Calculated properties

Q: What does r²SCAN give for HgMo4S8 (Cmc2_1)?
A: The crystal density is 4.23 g/cm3, the energy above the lowest-energy combination of other phases is 25 meV/atom and the cohesion energy is 4.46 eV/atom.